Simulation summary

With rSCAN, we obtain for ZrNbVN3 (Imm2) (-0.8% biaxial strain in the (001) plane) a DOS near E_F (about ±0.2 eV) of 0.396 states/eV per atom, a spin polarization near the Fermi level of 24.81 % and a highest spin moment of any atom of 1.811 Bohr magnetons.

Calculations on Zn3NiLa2 (Pmm2, orthorhombic) with PBEsol yield a DOS near E_F (about ±0.2 eV) of 0.824 states/eV per atom.

Calculations on ZnCr4Mo (F-43m, cubic) with HSE06 yield a DOS near E_F (about ±0.2 eV) of 0.274 states/eV per atom, a polycrystalline shear modulus in the Voigt-Reuss-Hill approximation of 111.8 GPa, a VRH-averaged elastic modulus E of 291.7 GPa, an elastic tensor component C11 of 365.4 GPa, an elastic tensor component C12 of 189.3 GPa and an elastic tensor component C44 of 131.2 GPa.

Calculations on RuRhNi3Al5 (P4mm) with MS1 yield a DOS near E_F (about ±0.2 eV) of 0.426 states/eV per atom.

With r2SCAN+rVV10, we obtain for Al8Ge (I4/mmm, tetragonal) a DOS near E_F (about ±0.2 eV) of 0.378 states/eV per atom.

Calculations on rutile NbO2 (P42/mnm, tetragonal) with LDA yield a DOS near E_F (about ±0.2 eV) of 0.507 states/eV per atom and an energy relative to the I41/a phase of 14.52 meV per atom.

Calculations on GaCdBi2 (Fm-3m) with LDA (VWN) (remark: doubtful) yield a DOS near E_F (about ±0.2 eV) of 0.483 states/eV per atom and a ⟨v_F⟩ of 9.666 10⁵ m/s.

With SCAN, we obtain for CoV3Hf2 (R-3m, rhombohedral) (under 15 GPa pressure) a DOS near E_F (about ±0.2 eV) of 0.748 states/eV per atom.

With PBEsol, we obtain for AlB2-type PuB2 (P6/mmm) (+1% uniaxial strain along [0001]) (remark: not the ground state) a DOS near E_F (about ±0.2 eV) of 1.769 states/eV per atom, a ⟨v_F⟩ of 1.356 10⁵ m/s, a spin polarization near the Fermi level of 71.43 %, a highest spin moment of any atom of 3.644 Bohr magnetons, a ΔE vs. the undeformed cell of 1.154 meV per atom and a uniaxial stress σ (positive in tension) of 3.002 GPa.

Calculations on TaNb3As2Bi2 (Cm) with PBEsol yield a DOS near E_F (about ±0.2 eV) of 0.285 states/eV per atom.

Calculations on ZrRuMnAl (F-43m) (+1.6% uniaxial strain along [001]) with PBEsol yield a DOS near E_F (about ±0.2 eV) of 1.095 states/eV per atom, a ⟨v_F⟩ of 1.672 10⁵ m/s, a spin polarization near the Fermi level of -90.15 %, a highest spin moment of any atom of 1.976 Bohr magnetons, an E_MAE (easy axis > 0) of 0.038 meV per atom and a K_u of 0.407 MJ/m³.

With MS2, we obtain for Ni3VTi2 (R-3m, rhombohedral) a DOS near E_F (about ±0.2 eV) of 1.320 states/eV per atom.

Calculations on MoW4Nb3 (P4/mmm, tetragonal) with TPSS yield a DOS near E_F (about ±0.2 eV) of 0.483 states/eV per atom.

With AM05, we obtain for Al6CuRu2 (C2/m, monoclinic) (under 10 GPa pressure) a DOS near E_F (about ±0.2 eV) of 0.196 states/eV per atom.

With PBEsol, we obtain for V2TaSi6 (C222, orthorhombic) a DOS near E_F (about ±0.2 eV) of 0.492 states/eV per atom.

With PBEsol, we obtain for SnGe4C (Cm, monoclinic) a DOS near E_F (about ±0.2 eV) of 0.097 states/eV per atom.

With MS-B86bl, we obtain for In5PtHf (P4/mmm, tetragonal) a DOS near E_F (about ±0.2 eV) of 0.410 states/eV per atom.

Calculations on AuCd-type PtMo (-0.5% uniaxial deformation along [100]) with LDA yield a DOS near E_F (about ±0.2 eV) of 0.757 states/eV per atom and a ⟨v_F⟩ of 3.647 10⁵ m/s.

With HSE06, we obtain for SnZnPb2Te4 (P4/mmm, tetragonal) (under 0.5 GPa pressure) a DOS near E_F (about ±0.2 eV) of 0.075 states/eV per atom.

Calculations on Al2CoIr2FeZr2 (P-4m2, tetragonal) (+1.5% [001] uniaxial strain, lateral dimensions fixed) with r2SCAN (remark: doubtful: the cells may be in different spin or electronic states, so their differences needn't come from the stated change) yield a DOS near E_F (about ±0.2 eV) of 0.343 states/eV per atom, a spin polarization near the Fermi level of 7.00 %, a highest spin moment of any atom of 1.427 Bohr magnetons, a ΔE vs. the undeformed cell of 2.600 meV per atom and a uniaxial stress σ (positive in tension) of 2.916 GPa.

Calculations on beta-WB (Cmcm, orthorhombic) ((001)-plane biaxial strain: +2.4%) with HSE06 yield a DOS near E_F (about ±0.2 eV) of 0.355 states/eV per atom, a ⟨v_F⟩ of 7.564 10⁵ m/s, a ΔE vs. the undeformed cell of 24.45 meV per atom and a ⟨σ_∥⟩ (tension positive) of 14.96 GPa.

Calculations on PbGa8 (I4/mmm, tetragonal) with PBEsol (remark: doubtful) yield a DOS near E_F (about ±0.2 eV) of 0.403 states/eV per atom.

Calculations on YMn2O6 (P-31m) with TPSS yield a DOS near E_F (about ±0.2 eV) of 0.533 states/eV per atom, a spin polarization near the Fermi level of 100 % and a highest spin moment of any atom of 2.403 Bohr magnetons.

Calculations on NbPt2S4Se2 (C2/m) (at 6 GPa) with SCAN+rVV10 yield a DOS near E_F (about ±0.2 eV) of 0.434 states/eV per atom.

Calculations on AuCuNi6 (P2/m, monoclinic) with PBEsol yield a DOS near E_F (about ±0.2 eV) of 1.484 states/eV per atom, a spin polarization near the Fermi level of -73.78 % and a highest spin moment of any atom of 0.547 Bohr magnetons.

With PBEsol, we obtain for HgZnSSe (P2/m, monoclinic) a DOS near E_F (about ±0.2 eV) of 0.272 states/eV per atom.

With v2-sregTM, we obtain for MnNi3Y2Ge4 (P-4m2, tetragonal) ((001)-plane biaxial strain: -2.4%) a DOS near E_F (about ±0.2 eV) of 0.541 states/eV per atom and a highest spin moment of any atom of 3.117 Bohr magnetons.

With r2SCAN+rVV10, we obtain for PtAu4 (Immm) a DOS near E_F (about ±0.2 eV) of 0.345 states/eV per atom.

With r2SCAN, we obtain for LuCu2As2 (P-3m1) a DOS near E_F (about ±0.2 eV) of 0.417 states/eV per atom.

Calculations on V2ZrC2 (Immm, orthorhombic) with LDA yield a DOS near E_F (about ±0.2 eV) of 0.384 states/eV per atom.

Calculations on RaN2 (C2/c, monoclinic) ((010)-plane biaxial strain: -1.5%) with TPSS yield a DOS near E_F (about ±0.2 eV) of 0.572 states/eV per atom.

Calculations on Ga2Ag2Y (I4/mmm, tetragonal) (under 5 GPa pressure) with vdW-DF yield a DOS near E_F (about ±0.2 eV) of 0.515 states/eV per atom.